Hf₄ZrRh (P4/mmm) (-1% uniaxial strain along [001]) was studied in DFT-r2SCAN, where its reflectivity at 589 nm equals 50.44 %, its n(589 nm) equals 3.044, its optical constant k at λ = 589 nm equals 2.866, its n(193 nm) equals 1.482 and its optical constant k at λ = 193 nm equals 2.160.

Within DFT-r2SCAN, Zr₆InSi (P6̄m2) is found to have a reflectivity at 589 nm of 55.54 %, a n(589 nm) of 3.254, an optical constant k at λ = 589 nm of 3.343, a n(193 nm) of 1.512 and an optical constant k at λ = 193 nm of 2.430.

Within SOGGA, GaP₅ (Cc) (at 6 GPa) is found to have a reflectivity at 589 nm of 56.58 %, a n(589 nm) of 4.890, an optical constant k at λ = 589 nm of 3.217, a n(193 nm) of 1.137 and an optical constant k at λ = 193 nm of 2.868.

RbKAg2Cl6 (P-1) was studied in rSCAN, where its reflectivity at 589 nm equals 7.522 %, its n(589 nm) equals 1.410, its optical constant k at λ = 589 nm equals 0.539, its n(193 nm) equals 1.893 and its optical constant k at λ = 193 nm equals 0.221.

Within DFT-r2SCAN, Hf₆CrSn₂ (P6̄2m) (+3.6% biaxial strain in the (10-10) plane) is found to have a reflectivity at 589 nm of 49.43 %, a n(589 nm) of 3.295, a n(193 nm) of 1.689 and an optical constant k at λ = 193 nm of 2.125.

Nb₃Ru (Pm3̄n) was studied in DFT-r2SCAN, where its reflectivity at 589 nm equals 66.51 %, its optical constant k at λ = 589 nm equals 4.817, its n(193 nm) equals 1.428 and its optical constant k at λ = 193 nm equals 2.874.

LaZn₂GeC (Cmcm) (+1.6% biaxial strain in the (001) plane, other dimensions held) was studied in DFT-PBEsol, where its reflectivity at 589 nm equals 48.82 %, its n(589 nm) equals 3.192, its optical constant k at λ = 589 nm equals 2.716, its n(193 nm) equals 1.216 and its optical constant k at λ = 193 nm equals 2.029.

MoIr (Pmma) was studied in DFT-PBEsol, where its reflectivity at 589 nm equals 60.83 % and its n(193 nm) equals 1.017.

Within DFT-r2SCAN, Cu₂HgSnS₂Se₂ (P1) (at 4 GPa) is found to have a reflectivity at 589 nm of 29.00 %, a n(589 nm) of 3.039, an optical constant k at λ = 589 nm of 0.897, a n(193 nm) of 2.079 and an optical constant k at λ = 193 nm of 1.659.

Within DFT-r2SCAN, Ti₂Co₄InAl (P4/mmm) (remark: doubtful) is found to have a reflectivity at 589 nm of 54.78 %, a n(193 nm) of 1.723 and an optical constant k at λ = 193 nm of 1.988.

Pd3Pb (Pm-3m) was studied in DFT-PBEsol, where its reflectivity at 589 nm equals 70.14 %, its n(589 nm) equals 3.204, its optical constant k at λ = 589 nm equals 5.024 and its optical constant k at λ = 193 nm equals 1.846.

Within DFT-PBEsol, Li₂AgAsSeS₃ (Cm) (remark: doubtful) is found to have a reflectivity at 589 nm of 24.41 % and an optical constant k at λ = 589 nm of 1.098.

Within DFT-r2SCAN, CuAlF₅ (Immm) is found to have a reflectivity at 589 nm of 4.186 %, a n(589 nm) of 1.512, an optical constant k at λ = 589 nm of 0.043, a n(193 nm) of 1.418 and an optical constant k at λ = 193 nm of 0.165.

Within DFT-PBEsol, CdHg₃Zn₃Te₇ (R3m) is found to have a reflectivity at 589 nm of 37.70 %, a n(589 nm) of 3.630, an optical constant k at λ = 589 nm of 1.368, a n(193 nm) of 1.206 and an optical constant k at λ = 193 nm of 2.300.

Ba₂Ga₂O₅ (Ima2) (on the lattice of Ba2In2O5) was studied in DFT-HSE06, where its reflectivity at 589 nm equals 14.81 %, its n(589 nm) equals 2.247, its optical constant k at λ = 589 nm equals 0.090, its n(193 nm) equals 2.170 and its optical constant k at λ = 193 nm equals 0.706.

Within SCAN, Hf₄AlC₂As (P6̄m2) is found to have a reflectivity at 589 nm of 45.29 %, a n(589 nm) of 3.047, an optical constant k at λ = 589 nm of 2.429, a n(193 nm) of 1.981 and an optical constant k at λ = 193 nm of 1.927.